{"formula": "oxygen vacancy (V_O) in amorphous gallium zinc oxide with Ga:Zn = 1:5", "case": "model 6 (150 atoms/cell)", "xc": "HSE06 + transition-state theory with r2SCAN prefactors", "remark": "a learned potential made the glass; not checked against measurements; corrected for the glass's own relaxation", "log₁₀(D / cm² s⁻¹) in charge state +2 at 100 °C": -21.8, "log₁₀(D / cm² s⁻¹) in charge state +2 at 200 °C": -17.0, "log₁₀(D / cm² s⁻¹) in charge state +2 at 300 °C": -13.9, "log₁₀(D / cm² s⁻¹) in charge state +2 at 400 °C": -11.7}
{"formula": "H at an interstitial site in a-In₂O₃", "case": "model 7 (180 atoms/cell)", "xc": "HSE06 (relaxed in HSE06) + transition-state theory with r2SCAN prefactors", "remark": "a learned potential made the glass; the activation energy is too high, to judge by measurements", "log₁₀(D / cm² s⁻¹) in charge state +1 at 100 °C": -17.2, "log₁₀(D / cm² s⁻¹) in charge state +1 at 200 °C": -14.0, "log₁₀(D / cm² s⁻¹) in charge state +1 at 300 °C": -12.0}